compound, space group, case, functional, remark, result
NiAl2, I4/mmm, -, PBEsol, -, average DOS within approximately ±0.4 eV of the Fermi level 0.389 states/eV per atom
CoNiCu2, P-6m2, -, r2SCAN, -, average DOS within approximately ±0.4 eV of the Fermi level 0.766 states/eV per atom; spin polarization around the Fermi energy -42.34 %; maximum local spin moment 1.936 μB
MgPd5Ga2, I4/mmm, "neutral magnesium-on-gallium antisite defect, 32-atom cell", HSE06, -, average DOS within approximately ±0.4 eV of the Fermi level 0.197 states/eV per atom
Ti4W4Co4NiPt3, Immm, -, optPBE-vdW, -, average DOS within approximately ±0.4 eV of the Fermi level 0.974 states/eV per atom; TiWCoPt–TiWCoNi mixing energy (Pmmm endmembers as reference) 5.142 meV per atom
Ca3Pd9B2Sn, P-3m1, -, PBEsol, -, average DOS within approximately ±0.4 eV of the Fermi level 0.324 states/eV per atom
ZrTi2C3, I4/mmm, "B substituting for C (next to 2 Ti and 4 Zr), 1 in 15", r2SCAN, -, average DOS within approximately ±0.4 eV of the Fermi level 0.157 states/eV per atom
Ti5Ga2N3, R-3m, "neutral titanium monovacancy (site 2 of 3), 40-atom cell", PBEsol, -, average DOS within approximately ±0.4 eV of the Fermi level 0.445 states/eV per atom
Ti2FeCoSb2, P-4m2, -, PBEsol, -, average DOS within approximately ±0.4 eV of the Fermi level 1.011 states/eV per atom; spin polarization around the Fermi energy -24.75 %; maximum local spin moment 0.791 μB
YSc3Cu4, P4/mmm, "neutral yttrium-on-scandium antisite defect (site 1 of 3), 32-atom cell", HSE06, -, average DOS within approximately ±0.4 eV of the Fermi level 0.536 states/eV per atom
Ta11Ru, Immm, -, HISS, -, average DOS within approximately ±0.4 eV of the Fermi level 0.818 states/eV per atom
BaIn4Ge2, P42/mnm, -, SOGGA, -, average DOS within approximately ±0.4 eV of the Fermi level 0.475 states/eV per atom
Mg6AuBi2, P-62m, "neutral bismuth-on-magnesium antisite defect (10-fold site), 27-atom cell", HSE06, -, average DOS within approximately ±0.4 eV of the Fermi level 0.216 states/eV per atom
Sc5PtNi4, P4/mmm, "neutral scandium monovacancy (site 3 of 3), 40-atom cell", r2SCAN+SOC, -, average DOS within approximately ±0.4 eV of the Fermi level 0.639 states/eV per atom
Nb6VPt, I4/mmm, "neutral V-on-Nb antisite (next to 12 Nb, 1 Pt and 1 V), 32-atom cell", HSE06, -, average DOS within approximately ±0.4 eV of the Fermi level 0.692 states/eV per atom
Hf4SnAsN2, P-6m2, "neutral hafnium-on-tin antisite defect, 32-atom cell", HLE17, doubtful, average DOS within approximately ±0.4 eV of the Fermi level 0.427 states/eV per atom
Ca4Ag3Ge, R-3m, "bismuth replacing germanium, 1 in 4", PBEsol, -, average DOS within approximately ±0.4 eV of the Fermi level 0.460 states/eV per atom